Simulation summary

Compound; Symmetry; Method; Remark; Heat of formation [eV per atom]; expt.
Mg₂AuInS₄; No. 121; WC; doubtful: it includes the strain energy of another functional's geometry; -0.86; -
In₅N₃As₂; No. 139; PBEsol; -; 0.39; -
Ni₅Au₃In₄; No. 156; PET-OMat-S (machine-learned potential); -; -0.03; -
Ba₂LuBiO₆; No. 225; r2SCAN; -; -2.71; -
AgGaS2; P3m1; WC; -; -0.42; AgGaS2 (I-42d): formation enthalpy -302.8 kJ/mol (298 K, EMF)
AuSbTe; No. 15; optB88-vdW; doubtful: it includes the strain energy of another functional's geometry; -0.08; -
Sc2CF2; R-3m; LDA; doubtful: it includes the strain energy of another functional's geometry; -2.70; -
Cd₇Sn₂; No. 162; PBEsol; -; 0.03; -
Hf₃Co₂Ag₃; No. 189; AM05; doubtful: it includes the strain energy of another functional's geometry; -0.21; -
Sn₆H₁₈F₂N₂Pd; No. 12; rVV10; -; -0.02; -
Cu₄Ga₄SeSTe₆; No. 6; LDA; doubtful: it includes the strain energy of another functional's geometry; -0.07; -
Pb₃ZnSe₂Te₂; No. 25; r2SCAN; -; -0.53; -